DFT results

Q: What does r²SCAN+D3(BJ) give for Rb2Sb2STeSe2 [No. 1] (remark: doubtful: it includes the strain energy of another functional's geometry)?
A: The ΔE_mix vs. P1 Rb2Sb2SSe3 and P1 Rb2Sb2STe3 is 6.676 meV atom⁻¹.